First-principles data

crystal; symmetry; system; functional; remark; result
MgMnCr4Se8; F-43m; -; GGA-PBEsol; -; largest local magnetic moment (spin contribution) 4.120 Bohr magnetons
Pb5S2SeTe2; C2/m; neutral point defect Se_Pb (next to 2 S, 1 Se and 3 Te), 30-atom cell, μ_i = μ_i(pure element); rSCAN; doubtful: it includes the strain energy of another functional's geometry; energy of formation 2.1 eV